We ran DFT (r2SCAN) on BaPt3P3 (Pm-3n, cubic) and found that its imaginary part of the interband dielectric function at 3 eV is 4.3 and its imaginary part of the interband dielectric function at 5 eV is 6.3.
When YNi2Ga2 (I4/mmm, tetragonal) is calculated with DFT (r2SCAN), the imaginary part of the interband dielectric function at 0.5 eV is 73, the imaginary part of the interband dielectric function at 0.75 eV is 50, the imaginary part of the interband dielectric function at 1 eV is 28, the imaginary part of the interband dielectric function at 1.25 eV is 18, the imaginary part of the interband dielectric function at 1.5 eV is 13 and the imaginary part of the interband dielectric function at 2 eV is 12.
We ran DFT (r2SCAN) on NbRu2Zn (P4/mmm, tetragonal) and found that its imaginary part of the interband dielectric function at 0.5 eV is 45, its imaginary part of the interband dielectric function at 0.75 eV is 19, its imaginary part of the interband dielectric function at 1 eV is 13, its imaginary part of the interband dielectric function at 1.25 eV is 20, its imaginary part of the interband dielectric function at 1.5 eV is 23 and its imaginary part of the interband dielectric function at 2 eV is 27.
We ran DFT (r2SCAN) on Y2IrB10 (Pbam, orthorhombic) and found that its imaginary part of the interband dielectric function at 3 eV is 10 and its imaginary part of the interband dielectric function at 5 eV is 9.3.
We ran DFT (r2SCAN) on Nb2Au (Fmmm, orthorhombic) and found that its imaginary part of the interband dielectric function at 0.5 eV is 48, its imaginary part of the interband dielectric function at 0.75 eV is 51, its imaginary part of the interband dielectric function at 1 eV is 56, its imaginary part of the interband dielectric function at 1.25 eV is 44, its imaginary part of the interband dielectric function at 1.5 eV is 34 and its imaginary part of the interband dielectric function at 2 eV is 26.
When Pd2GaAl2 (P-3m1, trigonal) is calculated with DFT (r2SCAN), the imaginary part of the interband dielectric function at 0.5 eV is 17, the imaginary part of the interband dielectric function at 0.75 eV is 13, the imaginary part of the interband dielectric function at 1 eV is 12, the imaginary part of the interband dielectric function at 1.25 eV is 11, the imaginary part of the interband dielectric function at 1.5 eV is 15 and the imaginary part of the interband dielectric function at 2 eV is 16.
When Hf2MoSn (P4/mmm, tetragonal) is calculated with DFT (r2SCAN), the imaginary part of the interband dielectric function at 0.5 eV is 33, the imaginary part of the interband dielectric function at 0.75 eV is 27, the imaginary part of the interband dielectric function at 1 eV is 25, the imaginary part of the interband dielectric function at 1.25 eV is 24, the imaginary part of the interband dielectric function at 1.5 eV is 26 and the imaginary part of the interband dielectric function at 2 eV is 23.
When Ca2AgAu6 (P-3m1) is calculated with DFT (r2SCAN), the imaginary part of the interband dielectric function at 0.5 eV is 90, the imaginary part of the interband dielectric function at 0.75 eV is 55, the imaginary part of the interband dielectric function at 1 eV is 30, the imaginary part of the interband dielectric function at 1.25 eV is 21, the imaginary part of the interband dielectric function at 1.5 eV is 23 and the imaginary part of the interband dielectric function at 2 eV is 10.
When V2NiGe (P4/mmm) is calculated with DFT (r2SCAN), the imaginary part of the interband dielectric function at 0.5 eV is 46, the imaginary part of the interband dielectric function at 0.75 eV is 36, the imaginary part of the interband dielectric function at 1 eV is 31, the imaginary part of the interband dielectric function at 1.25 eV is 28, the imaginary part of the interband dielectric function at 1.5 eV is 27 and the imaginary part of the interband dielectric function at 2 eV is 26.
We ran DFT (r2SCAN) on Hf2InN (R-3m, rhombohedral) and found that its imaginary part of the interband dielectric function at 3 eV is 15 and its imaginary part of the interband dielectric function at 5 eV is 5.7.
We ran DFT (r2SCAN) on AuInSn (F-43m, cubic) and found that its imaginary part of the interband dielectric function at 3 eV is 17 and its imaginary part of the interband dielectric function at 5 eV is 3.7.
When Mg6IrCu5 (Cmmm, orthorhombic) is calculated with DFT (r2SCAN), the imaginary part of the interband dielectric function at 3 eV is 7.0 and the imaginary part of the interband dielectric function at 5 eV is 4.2.